First-principles data

According to HSE06 on r2SCAN geometries, an O atom (bonded to 1 In and 3 Zn; 2.76 Å from the defect) at an O vacancy holding one H (charge -1; as H on metal; the missing O was bonded to 1 Ga and 3 Zn; nearest metals Zn at 1.9 Å, Zn at 2.0 Å, Ga at 2.1 Å, Zn at 2.7 Å and Ga at 2.8 Å) in amorphous In-Ga-Zn oxide (In:Ga:Zn = 1:3:6) (remark: such values missed their lab check; a learned potential made the glass; metals trap two of the electrons, and in HSE06 such forms are almost never as stable as charge +1) has a nuclear quadrupole coupling constant C_Q of ¹⁷O of -0.99 MHz.